According to r2SCAN ΔSCF on r2SCAN+rVV10 geometries, a surface Al atom (bonded to 3 N, and to S of the adsorbate; 1.8 Å below the adsorbate-free surface's top heavy atom) beside intact adsorbed EtSH on AlN(0001) with 3/4 ML of F (1 ML = one per top-layer Al atom) (at a coverage of 1.00/nm²) (remark: its lab check passed, but had no case like this; the slab has an unscreened polarization field; the slab's own field lowers the top's lines by roughly 0.55 eV against the substrate's; its calibration, in a metal, may not carry over; a bond of the surface opens) has an Al 2p3/2 core-level binding energy (CLBE, from the surface's pre-adsorption vacuum level, aligned to one measured peak) of 80.07 eV. According to PBEsol ΔSCF on r2SCAN+rVV10 geometries, a surface Al atom (bonded to 3 O, and to N of the adsorbate; 0.3 Å above the adsorbate-free surface's top heavy atom) beside intact adsorbed HNEt2 on bare (0001) surface of α-Al2O3 (at a coverage of 0.73/nm²) (remark: its calibration, in a metal, may not carry over) has an Al 2p3/2 core-level binding energy (CLBE, from the surface's pre-adsorption vacuum level, aligned to one measured peak) of 78.09 eV. According to r2SCAN ΔSCF on r2SCAN+rVV10 geometries, a surface Al atom (bonded to 8 Al, and to Sn of the adsorbate; 0.1 Å above the adsorbate-free surface's top heavy atom; one of 2 alike) beside reacted Sn(NMe2)4 (split into C6H18N3Sn (on Al) and C2H6N (on Al)) on bare Al(111) (coverage 0.91 per nm²) (remark: its lab check passed, but had no case like this; other products may be lower) has an EB(Al 2p3/2) (EF = 0, calibrated to one experimental line) of 72.51 eV, an Al 2p3/2 chemical shift referenced to the substrate's own Al 2p3/2 line of -0.14 eV, a ΔBE_initial(Al 2p3/2) vs. substrate peak of -0.10 eV and a screening component of the substrate-referenced aluminum 2p3/2 binding-energy shift of -0.04 eV. At the RPBE ΔSCF on r2SCAN+rVV10 geometries level, an Al atom (bonded to C and 2 Cl, and to N of the surface) of intact adsorbed AlMeCl2 on pristine TiN(100) (at a coverage of 0.86/nm²) (remark: its lab check passed, but had no case like this; its calibration, in a metal, may not carry over) shows an EB(Al 2p3/2) (EF = 0, calibrated to one experimental line) of 74.59 eV.